Computed values

Calculations on a neutral P vacancy in VPO5 (C2/m) (28-atom cell) with PBEsol yield a net spin magnetic moment per cell of 1 Bohr magnetons and a largest atomic spin magnetic moment of 0.513 Bohr magnetons.
Calculations on Cu_Cd in CdCl2 (P-4m2) (1/8 substitution) with r2SCAN+D3(BJ) yield a net spin magnetic moment per cell of 1 Bohr magnetons and a largest atomic spin magnetic moment of 0.592 Bohr magnetons.
With PBE, we obtain for neutral Cu_i in WO3 (Cmmm) (32-atom simulation cell, +0.75% equibiaxial strain parallel to (110)) (remark: doubtful) a net spin magnetic moment per cell of 0.000 Bohr magnetons and a largest atomic spin magnetic moment of 0.000 Bohr magnetons.
With MS2, we obtain for a neutral Hf vacancy (site 2 of 2) in Hf3ZrO8 (P-42m) (24-atom cell) a net spin magnetic moment per cell of 4 Bohr magnetons and a largest atomic spin magnetic moment of 0.636 Bohr magnetons.
With r²SCAN, we obtain for Ba substituting for Y in Y2Si2O7 (P21/m) (1 in 8) a net spin magnetic moment per cell of 1 Bohr magnetons and a largest atomic spin magnetic moment of 0.341 Bohr magnetons.
Calculations on Nb_Ti in HfTiO4 (P2_1) (25% Nb substitution) with PBE yield a net spin magnetic moment per cell of 1 Bohr magnetons and a largest atomic spin magnetic moment of 0.296 Bohr magnetons.
Calculations on Ti-site vanadium in pre-perovskite PbTiO3 (25% V substitution) with r²SCAN yield a net spin magnetic moment per cell of 1 Bohr magnetons and a largest atomic spin magnetic moment of 0.985 Bohr magnetons.
Calculations on neutral V_Cd in MgCd2O3 (P-3m1) (calculated in a cell of 24 atoms) with revTPSS yield a net spin magnetic moment per cell of 2 Bohr magnetons and a largest atomic spin magnetic moment of 0.248 Bohr magnetons.
With HSEsol, we obtain for Sn substituting for Sb (next to 1 Al and 3 In) in In2Al3Sb2As3 (Cm) (1 in 6) (remark: doubtful) a net spin magnetic moment per cell of 0.000 Bohr magnetons and a largest atomic spin magnetic moment of 0.000 Bohr magnetons.
Calculations on W_Al (site 3 of 3) in Al3GaO6 (R3) (1/12 substitution) with vdW-DF-C09 yield a net spin magnetic moment per cell of 3 Bohr magnetons and a largest atomic spin magnetic moment of 2.186 Bohr magnetons.
With LDA, we obtain for Ni_Li (6-fold site) in α-Li3N (1/24 substitution) a net spin magnetic moment per cell of 1.042 Bohr magnetons and a largest atomic spin magnetic moment of 0.694 Bohr magnetons.
With LDA, we obtain for F_O in HfO2 (P-3m1) (1/18 substitution) (remark: doubtful) a net spin magnetic moment per cell of 0.023 Bohr magnetons and a largest atomic spin magnetic moment of 0.002 Bohr magnetons.
Calculations on a neutral Bi interstitial in NaBiF6 (Fm-3m) (32-atom cell) with HSE06 (remark: doubtful) yield a net spin magnetic moment per cell of 1 Bohr magnetons.
Calculations on a neutral Ti vacancy in ZrTiS4 (P-3m1) (24-atom cell) with HSE06 (remark: doubtful: the moment doesn't fit the electron count, so bands are partly filled on this k-mesh) yield a net spin magnetic moment per cell of 1 Bohr magnetons and a largest atomic spin magnetic moment of 0.138 Bohr magnetons.
Calculations on Mg_Al in LuGa2AlO6 (R3) (1/4 substitution) with r²SCAN yield a net spin magnetic moment per cell of 1 Bohr magnetons and a largest atomic spin magnetic moment of 0.083 Bohr magnetons.
Calculations on Fe substituting for Mo in WMoTe4 (P-6m2) (1 in 4) with rev-vdW-DF2 yield a net spin magnetic moment per cell of 2.006 Bohr magnetons and a largest atomic spin magnetic moment of 2.002 Bohr magnetons.
Calculations on neutral Co_Fe (next to 3 Co, 6 Fe, 3 Ni and 2 Pt) in Fe3CoPtNi (P3m1) (calculated in a cell of 36 atoms) with LDA (remark: doubtful) yield a net spin magnetic moment per cell of 57.58 Bohr magnetons.
Calculations on F_O in α-cristobalite GeO2 (P4_12_12) (1/16 substitution) with RPBE yield a net spin magnetic moment per cell of 1 Bohr magnetons and a largest atomic spin magnetic moment of 0.341 Bohr magnetons.
With PBE, we obtain for neutral V_Mg (next to 3 S and 1 Se) in Mg2SSe (R3m) (calculated in a cell of 32 atoms) a net spin magnetic moment per cell of 2 Bohr magnetons and a largest atomic spin magnetic moment of 0.367 Bohr magnetons.
Calculations on neutral V_N (site 1 of 2) in phenacite-type Ge3N4 (calculated in a cell of 28 atoms) with PBEsol (remark: doubtful) yield a net spin magnetic moment per cell of 0.407 Bohr magnetons and a largest atomic spin magnetic moment of 0.020 Bohr magnetons.
With HSE06, we obtain for a neutral P vacancy in zinc-blende GaP (F-43m) (32-atom cell) (remark: doubtful) a net spin magnetic moment per cell of 0.500 Bohr magnetons and a largest atomic spin magnetic moment of 0.026 Bohr magnetons.
Calculations on O_P in Al4PAs3 (R3m) (1/4 substitution) with r2SCAN0 (remark: doubtful) yield a net spin magnetic moment per cell of 0.500 Bohr magnetons and a largest atomic spin magnetic moment of 0.092 Bohr magnetons.
With PBEsol, we obtain for Bi substituting for Sn in SnSi2O6 (C2) (1 in 4) a net spin magnetic moment per cell of 0.999 Bohr magnetons and a largest atomic spin magnetic moment of 0.165 Bohr magnetons.
With r²SCAN, we obtain for C_N (site 8 of 8) in SnGeSiN4 (Pm) (12.5% C substitution) a net spin magnetic moment per cell of 1 Bohr magnetons and a largest atomic spin magnetic moment of 0.445 Bohr magnetons.